According to OFR2, Co8C3N [C2/m] (remark: doubtful: it includes the strain energy of another functional's geometry) has a formation energy referenced to the Pnnm phases of Co2N and Co2C of -5.695 meV atom⁻¹.